Crystal & System & Method & Shortest bond length from Fe to the ligand's phenolic O [Å] & Longest bond length from Fe to the ligand's phenolic O [Å] & Shortest bond length from Fe to water [Å] & Longest bond length from Fe to water [Å] \\
\hline
aqueous [Fe(C6H4O2)(H2O)4] & octahedral, quintet, ligand bound by 2 phenolic O; ligand, in any protonation state: catecholate & B3LYP-D4/C-PCM with no outer waters & 2.048 & 2.057 & 2.200 & 2.249 \\